First-principles data

Q: What does ωB97M-V/SMD//B3LYP-D4 give for the first intermediate in the aqueous cleavage of the Ge-Ge bond of GeH2(OH)-GeH3 (a cluster model of germanium) by water (helped by NH3) (3 further explicit waters, etchant at 1 mol/L, associative path; at this point: adduct)?
A: The Wiberg index of the scissile Ge–Ge bond to the leaving group is 0.96, the q_IAO(central Ge) is 0.68 e and the leaving Ge atom charge (IAO) is 0.22 e.

Q: What does r2SCAN on HSE06 geometries give for a complex of a Si-on-Zr substitution and a Ti-on-Zr substitution (SiZr–TiZr) in monoclinic zirconium(IV) oxide (No. 14) (charge +1, spin 1/2, about C1 symmetry, nucleus: Ti with 6 O at 1.81 to 2.29 Å, part of the defect, 4.85 Å from the atom with the most spin) (remark: transition-metal guests' couplings missed their lab check; a lower, rearranged state exists; in a test radical the isotropic part was over 25% off the all-electron value)?
A: The ⁴⁷Ti isotropic hyperfine coupling constant is 0.11 MHz and the dipolar hyperfine constant T for ⁴⁷Ti (A∥ = a_iso + 2T) is -0.07 MHz.

Q: What does DD-r2SCAN give for a Fe-on-B substitution (FeB) in c-boron nitride (μ_tot(q = +1) = 4 μB, μ_tot(q = 0) = 5 μB, q = +1 in a metastable atomic configuration) (remark: a lower electronic state was found)?
A: The mass-weighted lattice relaxation ΔQ between the +1 and 0 charge states is 0.50 amu^½ Å and the largest atom displacement on changing charge state, +1/0 is 0.05 angstrom.

Q: What does r2SCAN-D4/SMD//B3LYP-D4 with no outer waters give for the reaction of [Ce(H2PO4)(H2O)8]³⁺ with H2PO4⁻ in water to give [Ce(H2PO4)2(H2O)7]²⁺ and H2O (ligand, in any protonation state: phosphate) (remark: the same calculation in ωB97M-V/SMD missed its lab check; the method's mean absolute error on like measurements is 10.1 log units)?
A: The log10 of the stability constant at 25 °C is 14.3.

Q: What does binary-encounter-Bethe (BEB) theory on G0W0 levels//ωB97X-D3(BJ) give for gaseous GeBr (name: bromogermylidyne radical) (remark: this method missed its lab check)?
A: The σ_max (total electron-impact ionization) is 8.79 Å².

Task: estimate the r2SCAN+rVV10 with HSE06 band edges result for interstitial Au (Au_i) in rhombohedral dibismuth triselenide (No. 166) (under the most favourable growth conditions for the dopant, Δμ_Au = 0 eV relative to the elemental phase) (remark: a lower state may be missing; not checked against measurements).
Answer: formation energy E_f of the defect with charge +3 for a Fermi level at the top of the valence band 0.60 eV, formation energy E_f of the defect with charge +2 for a Fermi level at the top of the valence band 0.58 eV, formation energy E_f of the defect with charge +1 for a Fermi level at the top of the valence band 0.45 eV and ΔHf (EF = E_VBM + Eg/2) 0.85 eV

Task: estimate the ωB97X-D3(BJ) result for the pre-reaction adduct of the vapor-phase abstraction Hf(N(CH3)2)4 + OH → Hf(CH3NCH2)(N(CH3)2)3 + H2O (S = 1/2).
Answer: relative entropy at 298 K and 1 bar (vs. separated reactants) -140.6 J/(mol K), length of the extra hafnium-oxygen bond connecting the two reaction partners 2.00 angstrom, Hf–O Mayer BO (additional inter-reactant bond) 1.05, Hirshfeld fragment charge (first reactant) 0.26 e and spin density summed over the first reactant's atoms 1.00

Q: What does harmonic transition-state theory on optB88-vdW//rev-vdW-DF2 give for the reaction Co(cyclo[CCHCHCHCH])* → Co* + cyclo[CCHCHCHCH]* on Co/Si-terminated CoSi2(110) (remark: the same calculation in rev-vdW-DF2 missed its lab check on barriers; the saddle has no imaginary mode on a rigid slab)?
A: The log10 kf(200 °C) in s⁻¹ is 6.8, the log10 kf(300 °C) in s⁻¹ is 7.8, the log10 kf(400 °C) in s⁻¹ is 8.6 and the base-10 logarithm of the per-site reverse rate constant in s⁻¹ at 300 °C and unit coverages is 6.1.

Task: estimate the RPBE on rescaled PBEsol geometries result for a free-standing 1 nm diameter [100] nanowire of Co (Fm-3m) (26 atoms per repeat) (remark: this method missed its lab check on elements' work functions).
Answer: Φ 4.04 eV

Task: estimate the RPBE on r2SCAN geometries result for an extra Y atom in amorphous Ta50Si20N30 (relaxed from the largest voids, mean over sites) (remark: the same calculation in r2SCAN missed its lab check; a learned potential made the glass; other atoms move most in some hops; some hops don't start from their lowest state; an estimate, as the glass settled further at some sites; single hops understate the barrier to diffusion).
Answer: E_sol at the saddle point of the easiest hop, referenced to bulk Y 1.66 eV

Q: What does DFT-PBEsol give for RuSi (Pm-3m) (under a constant hydrostatic pressure of 4 GPa, in tension along [100], other stresses relaxed, stress and strain counted from the hydrostatic state)?
A: The true tensile stress σ at ε = 1% is 4.72 GPa, the true tensile stress σ at ε = 2.5% is 11.3 GPa, the true tensile stress σ at ε = 5% is 20.9 GPa and the true tensile stress σ at ε = 7.5% is 27.1 GPa.

Q: What does DFT-HSE06 give for a Ga dangling-bond centre with two As and one O neighbours near the interface of Al2O3 and cation-terminated In0.5Ga0.5As(001) (0.5 Å into the In0.5Ga0.5As from interface 2, the lower cation-terminated (001) face of In0.5Ga0.5As against Al2O3, total charge 0, reaction: among the atoms of Ga-H + H′2, a step that breaks In-H and H-H and forms Ga-H, In-O and H-H) (remark: one path at one site in one model; a more direct path may be much lower; the reactants have a lower arrangement; not checked against measurements)?
A: The forward activation energy is 0.24 eV.

Q: What does HISS give for S on N's site next to interstitial H in wurtzite GaN (P63mc) (net spin 0 μB at charge +2 and 1 μB at charge +1) (remark: one charge is never the lowest (negative U); the pair isn't bound at some charges; from an extrapolated curve; such values missed their lab check)?
A: The E(q = +1, Req of q = +2) − E(q = +1, Req of q = +1) is 0.99 eV and the HR factor, q = +1, starting at the q = +2 geometry is 25.

Task: estimate the rev-vdW-DF2 result for cyclo[C(CH3)CH(SiI)CHCHCH] adsorbed on Sc/Si-terminated ScSi(010) (axes c < a < b) (remark: this method missed its lab check; an adsorbate has partly split; some starts fell apart, so it may be short-lived).
Answer: ΔEf [CH4(g)/SiH4(g)/HI(g)/H2(g) reference] 4.57 eV

Task: estimate the PBEsol on HSE06 geometries result for a complex of a Cu-on-Zn substitution and a S-on-O substitution (CuZn–SO) in wurtzite zinc monoxide (No. 186) (charge +1, spin 1, about Cs symmetry, nucleus: S with 1 Cu at 2.24 Å and 3 Zn at 2.29 Å, part of the defect, 2.24 Å from the atom with the most spin) (remark: another electronic state than HSE06's).
Answer: ³³S quadrupolar coupling constant CQ -16.2 MHz and integrated spin magnetization in the atom's Voronoi volume 0.309 electrons

Q: What does DFT-r2SCAN give for an O atom (bonded to 2 In, 1 Ga and 1 Zn; 2.70 Å from the defect) at an O vacancy with one H 3.4 Å away (charge -1; as H on metal; the missing O was bonded to 2 Ga and 2 Zn; the metals nearest to the vacant site are Zn at 1.3 Å, Zn at 1.6 Å, Ga at 2.3 Å, In at 2.8 Å and Ga at 3.2 Å) in a-InGaZnO4 obtained at a quenching rate of 3 K ps⁻¹ (remark: such values missed their lab check; a learned potential made the glass; it may ionize in a larger cell; metals trap two of the electrons, and in HSE06 such forms are almost never as stable as charge +1)?
A: The ¹⁷O quadrupole coupling constant (C_Q) is 3.71 MHz and the electric field gradient asymmetry parameter is 0.05.

Q: What does DFT-r2SCAN give for the 102 O atoms in amorphous In-Ga-Zn oxide (In:Ga:Zn = 3:2:1) (defect-free, quenched sample 4) (remark: not checked against measurements; a learned potential made the glass)?
A: The mean initial-state ΔEB(O 1s) for the 13 sites with 2 In + 1 Ga coordination (zero at the mean of all O sites) is -0.22 eV, the mean initial-state ΔEB(O 1s) for the 6 sites with 2 In + 2 Ga coordination (zero at the mean of all O sites) is 0.26 eV, the average initial-state O 1s binding energy shift of the 7 atoms coordinated by 2 In, 1 Ga and 1 Zn relative to the overall O average is 0.18 eV, the mean initial-state ΔEB(O 1s) for the 3 sites with 2 In + 1 Zn coordination (zero at the mean of all O sites) is -0.24 eV, the mean initial-state 1s binding energy of the 7 O atoms bound to 3 In minus that of all O atoms is -0.52 eV and the mean initial-state ΔEB(O 1s) for the 16 sites with 3 In + 1 Ga coordination (zero at the mean of all O sites) is 0.20 eV.

Q: What does r2SCAN+rVV10 give for the reaction In(CH3)3(g) → In(CH3)2* + CH3* (dissociative adsorption; In(CH3)2 goes to the P atom and CH3 to the Ga atom) at two bonded surface atoms (bare Ga and bare P) on clean GaP(110) (1.25 nm² cell) (remark: charges from the smooth valence density)?
A: The Σq_Bader over the gas-derived atoms, products adsorbed is 0.06 e.

Task: estimate the ωB97X-D3(BJ) result for B(CH2CH3)(CH3)2 + Zn(C2H5)2 → B(CH2CH3)2(CH3) + Zn(C2H5)(CH3) (gas-phase ligand exchange).
Answer: relative entropy ΔS of the singlet TS in step 1 of 2 at 298 K and 1 bar (separated reactants as zero) -211.4 J/(mol K) and ZPE contribution to ΔH‡ referenced to infinitely separated reactants (singlet channel, step 1 of 2) 9.3 kJ mol⁻¹

Task: estimate the HSE06 on r2SCAN geometries result for an O atom (bonded to 1 In and 2 Ga; 3.93 Å from the defect) at an O vacancy holding one H (charge -1; as H on metal; the missing O was bonded to 1 In and 2 Ga; nearest metals In at 1.8 Å, Ga at 1.8 Å, Ga at 2.4 Å, Ga at 3.2 Å and Ga at 3.3 Å) in non-crystalline In–Ga–Zn oxide with [In]:[Ga]:[Zn] = 1:4:1 (remark: such values missed their lab check; a learned potential made the glass; metals trap two of the electrons, and in HSE06 such forms are almost never as stable as charge +1).
Answer: ¹⁷O quadrupole coupling constant (C_Q) 6.30 MHz

Q: What does HISS give for H interstitial near the amorphous La2O3/amorphous SiO2 interface (2.8 Å into amorphous La2O3 from interface 1, bonded to 1 La + 1 O at charge +1 and to 4 La at charge -1, EF at the VBM of amorphous La2O3, vs H2 molecules) (remark: one site in one model; the H stays a proton, with its electrons on the stack's own atoms; not checked against measurements)?
A: The E_f (q = 0) is 0.94 eV.

Q: What does PBE0-D3(BJ)/SMD//B3LYP-D4 give for the aqueous cleavage of the Ge-Ge bond of Ge(OGeH3)(GeH3)2-GeH3 (a cluster model of germanium under its native oxide) by HF (3 further explicit waters, etchant at 1 mol/L, direct path with no adduct) (remark: this method missed its lab check; the change with temperature is unreliable; ωB97M-V's barriers for Ge and SiGe are far above those from measured etch rates)?
A: The per-bond log10 TST rate (rate in s⁻¹) for 1 M etchant at T = 80 °C is -9.8.

Q: What does ωB97M-V/C-PCM//B3LYP-D4 give for the aqueous cleavage of the Ge-Si bond of GeH2-Si on an edge of a ten-atom cage cut from silicon and capped with H, as on a (100) face, with Si elsewhere (a cluster model of SiGe) by F⁻ (3 further explicit waters, etchant at 1 mol/L, direct path with no adduct) (remark: this method missed its lab check; ωB97M-V's barriers for Ge and SiGe are far above those from measured etch rates)?
A: The Gibbs free energy barrier at 25 °C (largest rise from the reactants or any preceding minimum) is 157.0 kJ mol⁻¹ and the per-bond log10 TST rate (rate in s⁻¹) for 1 M etchant at T = 25 °C is -14.7.

Task: estimate the DFT-HSE06 result for a complex of C on the Si site and C on the Si site (CSi–CSi) in 4H-carborundum (lowest formation energy configuration for each q) (remark: not checked against measurements).
Answer: ΔEf (q = +1, EF = E_VBM) at a hydrostatic volume change ΔV/V0 = +1.5% 334 meV, ΔE_form (+2% biaxial strain, (001) plane, q = +1, EF at VBM) 716 meV, formation energy at -1% strain under [100] uniaxial stress relative to the unstrained crystal, charge state +1, energetically most favourable orientation, Fermi level at the valence band maximum -156 meV and formation energy at +1% strain under [100] uniaxial stress relative to the unstrained crystal, charge state +1, energetically most favourable orientation, Fermi level at the valence band maximum 101 meV

Q: What does r2SCAN+rVV10 with HSE06 band edges give for a W-on-Al substitution (WAl) in ordered AlSb0.75As0.25 (No. 215) (atomically ordered alloy, growth limit most favourable to defect formation, tungsten and aluminum chemical potentials of 0 and -0.48 eV, respectively, measured from the elements) (remark: not checked against measurements)?
A: The ΔHf (EF = E_VBM + Eg/2) is 3.48 eV.

Q: What does r2SCAN-D4//ωB97X-D3(BJ) give for TaBr5 + SiH(CH3)3 → TaHBr4 + SiBr(CH3)3 (gas-phase ligand exchange) (remark: not checked against measurements)?
A: The ΔH‡ (298 K, singlet path, vs. separated reactants) is 47.2 kJ mol⁻¹.

Task: estimate the r2SCAN ΔSCF on r2SCAN+rVV10 geometries result for a Ta atom (bonded to 5 F, and to O of the surface) of intact adsorbed TaF5 on silylated SiO2 (α-cristobalite, (101) face) with 2.4 –OSi(CH₃)₃ and 2.4 residual OH per nm² (areal coverage of 0.61 per square nanometer) (remark: its lab check passed, but had no case like this; one of several forms of this termination; its calibration, in a metal, may not carry over; less sure, as electrons probably drifted into a level that the hole pulls down; less sure for a transition metal in a compound).
Answer: Ta 4f7/2 core ionization energy (relative to the vacuum level of the surface with no adsorbate, calibrated using one experimental peak) 33.72 eV

Q: What does PBEsol on HSE06 geometries give for a complex of a Li-on-Al substitution and the N vacancy (LiAl–VN) in wurtzite aluminium nitride (charge -2, spin 1/2, about Cs symmetry, nucleus: N with 3 Al at 1.83 Å and 1 Li at 2.02 Å, 4.87 Å from the atom with the most spin)?
A: The isotropic ¹⁴N hfcc is 3.61 MHz, the ¹⁴N dipolar HFCC A_dip (A∥ = A_iso + 2A_dip) is 0.32 MHz, the e²Qq/h (¹⁴N) is -0.41 MHz and the integrated spin magnetization in the atom's Voronoi volume is 0.007 electrons.

Task: estimate the PBE0-D3(BJ)/SMD//B3LYP-D4 result for aqueous-phase Nb–O bond scission by HF + H3O⁺ in the Nb2O5 model cluster NbO(OH)2-ONbO(OH)2 (via initial addition of the incoming ligand to the metal, 1 M etchant as a preformed complex, 3 added explicit waters) (remark: this method missed its lab check; the change with temperature is unreliable; the metal has fewer neighbors than in many solids, so may react far more easily than its film; the metal may hold too few waters; ωB97M-V's barriers on metals are below measured ones; forms with a further bridge, which can be much lower, were left out).
Answer: log10(k_Eyring/s⁻¹) per bond at 80 °C with 1 mol/L pre-associated etchant 7.9

Task: estimate the DFT-r2SCAN result for tetragonal (P42/nmc) HfO2 doped with 12.5 at.% Ce (cation basis) (in-plane lattice fixed to the polar phase's (111) plane at 0% biaxial strain, most stable orientation of this phase, one Hf28Ce4O64 special quasirandom structure) (remark: the same calculation in r2SCAN+rVV10 missed its lab check; the tetragonal cell is distorted, and is tetragonal only on average).
Answer: relative energy with respect to the ferroelectric Pca2_1 film 44.8 meV per formula unit

Q: What does harmonic transition-state theory on rev-vdW-DF2 give for the reaction SiHOC(CF3)(CHC(CF3)(O))* → SiOC(CF3)(CHC(CF3)(O))* + H* on Ir(100) (remark: this method missed its lab check on barriers; the barrier may be far too high, as the top wasn't joined to the reactant; no saddle, as the path falls straight to the products)?
A: The log10 kf(200 °C) in s⁻¹ is 4.3, the log10 kf(300 °C) in s⁻¹ is 5.8, the log10 kf(400 °C) in s⁻¹ is 6.9 and the base-10 logarithm of the per-site reverse rate constant in s⁻¹ at 300 °C and unit coverages is 2.9.

Q: What does B2GP-PLYP-D3(BJ)//ωB97X-D3(BJ) give for the gas-phase dissociative ionization e⁻ + Y(vinyl)3 → Y(vinyl)2 + C2H3⁺ + 2 e⁻ (remark: not checked against measurements)?
A: The thermochemical threshold Eth(0 K) is 12.09 eV.